DFT results

C2SiSn [#115] by PBE+rVV10L (remark: doubtful: it includes the strain energy of another functional's geometry) → mixing enthalpy with respect to F-43m SiC and F-43m SnC 105.3 meV atom⁻¹